DFT results

When the (100) surface plane of Pd7 V5 (C2/m) (4.1-Å-thick slab) is calculated with MEAM (force field), the E_surf is 2.28 J m⁻².
We ran PET-OMat-S (machine-learned potential) on Ba4Sn3TeS12 (Pm) and found that its maximum zone-centre phonon frequency ω_max of the modelled cell is 318.3 cm⁻¹ and its BaTeS3–BaSnS3 mixing energy (Pnma endmembers as reference) is 18.35 meV/atom.
When niobium-site scandium (Sc_Nb) in D022 niobium trialuminide (I4/mmm) (dopant: Sc, 20%) is calculated with r2SCAN+rVV10, the density of states within about 0.4 eV of the Fermi energy is 0.276 states/eV per atom.
When the (101) surface plane of Cd1 Zr1 (P4/nmm) (8.7-Å-thick slab) is calculated with v2-sregTM, the density of states within about 0.2 eV of the Fermi energy is 1.023 states/eV per atom.
When arsenic-site phosphorus (P_As) (4-fold site) in As3 Ca2 Mg1 Rh4 (P-4m2) (1-in-12 replacement) is calculated with r2SCAN meta-GGA, the density of states within about 0.4 eV of the Fermi energy is 0.411 states/eV per atom.
We ran r2SCAN meta-GGA on a neutral Ti-on-Mo antisite in Ti4NbMo3C4 (R3m) (24-atom cell) and found that its density of states within about 0.4 eV of the Fermi energy is 0.730 states/eV per atom.
We ran r2SCAN+rVV10 on platinum-site niobium (Nb_Pt) (site 1 of 2) in Pt3 S8 V1 (P-3m1) (1-in-9 replacement) and found that its a is 3.484 Å, its cell parameter along the c axis is 21.68 Å, its mean distance between the dopant and its 6 nearest neighbours is 2.486 Å and its ΔV/V (per-atom volumes) is 2.225 %.
We ran HSE06 hybrid DFT on the (100) surface plane of Co2 Fe1 Rh1 (I-4m2) (3.6-Å-thick slab) and found that its net magnetization is 2.10 μB/atom.
When the (110) surface plane of Al5 Co1 Ni2 Ru2 (P4/mmm) (6.2-Å-thick slab) is calculated with r2SCAN meta-GGA, the density of states within about 0.2 eV of the Fermi energy is 0.465 states/eV per atom, the near-E_F spin polarization is -9.66 % and the largest local spin magnetic moment μ_spin is 1.009 μ_B.
When ordered Zr2Al0.5In0.5 (Amm2) is calculated with N12, the density of states within about 0.4 eV of the Fermi energy is 0.971 states/eV per atom and the Zr2In–Zr2Al mixing energy (P63/mmc endmembers as reference) is 8.354 meV/atom.
We ran DFT-LDA on the (11-20) surface plane of Cr1 K1 Se1 Te1 (R3m) (7.9-Å-thick slab) (remark: doubtful: it includes the strain energy of another functional's geometry) and found that its E_surf is 0.58 J m⁻².
We ran r2SCAN meta-GGA on antimony-site germanium (Ge_Sb) in Au1 Na2 Sb1 (Cmcm) (dopant: Ge, 25%) and found that its a is 9.204 Å, its lattice parameter b is 7.582 Å, its cell parameter along the c axis is 5.659 Å, its mean distance between the dopant and its 2 nearest neighbours is 2.505 Å and its ΔV/V (per-atom volumes) is -3.913 %.
We ran r2SCAN meta-GGA on the (110) surface plane of Ge2 Pd1 Y1 (P2_1/m) (8.6-Å-thick slab) and found that its vacuum work function is 4.03 eV.
We ran DFT (PBEsol) on Sb substituting for S (site 2 of 3) in MgCu2SiS4 (Pmn21) (1 in 16) (remark: doubtful: the moment doesn't fit the electron count, so bands are partly filled on this k-mesh) and found that its total magnetization of the cell is 0.731 μ_B and its largest local spin magnetic moment μ_spin is 0.118 μ_B.
When the (010) surface plane of Al5 Co1 Cu2 Rh2 (Amm2) (4.2-Å-thick slab) is calculated with r2SCAN meta-GGA, the net magnetization is 0.11 μB/atom.
We ran DFT-LDA on a two-dimensional (2D) nanosheet of nickel dioxide (R-3m) (thickness of 4 layers) and found that its direction-averaged hole mass m_h (harmonic mean) is 3.490 m0.
We ran r2SCAN meta-GGA on the (101) surface plane of La1 Pd4 Sn2 (I4/mcm) (5.8-Å-thick slab) and found that its density of states within about 0.2 eV of the Fermi energy is 0.675 states/eV per atom.
We ran HISS on a neutral missing cesium atom (v_Cs) (9-fold site) in As1 Cs2 Sb1 Sr2 (P4mm) (supercell of 24 atoms) (remark: doubtful: the k-mesh, or the interpolation on it, may be too coarse) and found that its calculated largest gap near E_F is 1.775 eV.
When tantalum-site molybdenum (Mo_Ta) in B-tantala (dopant: Mo, 25%) is calculated with r2SCAN meta-GGA, the a is 12.80 Å, the lattice parameter b is 4.898 Å, the cell parameter along the c axis is 5.513 Å, the mean distance between the dopant and its 6 nearest neighbours is 1.991 Å and the ΔV/V (per-atom volumes) is -0.632 %.
When the neutral lithium interstitial (Li_i) in Ba3 O7 Sc2 (I4/mmm) (supercell of 60 atoms) is calculated with r2SCAN meta-GGA, the maximum change in position of a host atom is 0.370 Å.
When zirconium fluoride (P2_1/c) is calculated with vdW-DF3-opt1, the calculated band gap is 5.62 eV.
When the (100) surface plane of Ag1 Cu1 In2 Se4 (I-42m) (14.8-Å-thick slab) is calculated with r2SCAN+D3(BJ), the electron affinity is 5.33 eV.
We ran HSE12 on Ge6 Sb1 Sc9 (P-31m) (two solute atoms far from each other) and found that its density of states within about 0.4 eV of the Fermi energy is 0.401 states/eV per atom.
We ran r2SCAN meta-GGA on a neutral missing oxygen atom (Va_O) (next to 2 Sb and 1 V) in O4 Sb1 V1 (I4_1md) (24-atom host supercell, chemical potentials taken from the elemental phases) and found that its formation energy E_f is 3.87 eV.